Task: estimate the GW (G₀W₀@PBE) result for tetragonal O3PbTi (under uniaxial strain of +2.4% in the [100] direction).
Answer: theoretical bandgap 3.56 eV

Q: What does GW (G₀W₀@PBE) give for BAl2N3 [P3m1]?
A: The theoretical bandgap is 4.36 eV.

Task: estimate the DFT (r2SCAN) result for O6Pb2RuTi [I4/m, #87] (under uniaxial strain of -0.8% in the [001] direction).
Answer: theoretical bandgap 0.00 eV

Task: estimate the PW91 result for orthorhombic perovskite BaO3Ti.
Answer: theoretical bandgap 2.24 eV
Experimentally, BaO3Ti (tetragonal, P4mm) has a band gap of 3.2 eV (approximate).

Q: What does DFT-PBE give for AlO3Sc [R3, #146] (R3 ordering, 50% unlike pairs)?
A: The theoretical bandgap is 4.48 eV.

Task: estimate the HSE06@PBE result for ordered Ba0.5Sr0.5P2O6 [P2/m, #10] (+2.25% [100]/[010] shear strain).
Answer: theoretical bandgap 7.04 eV

Task: estimate the DFT (r2SCAN) result for ordered HfSi1.5Ge0.5C2 [R3m, #160].
Answer: theoretical bandgap 0.00 eV

Q: What does DFT (LDA) give for O8Si2SnTi [P-4m2, #115] (lattice parameters set to SnSi2GeO8 values)?
A: The theoretical bandgap is 4.22 eV.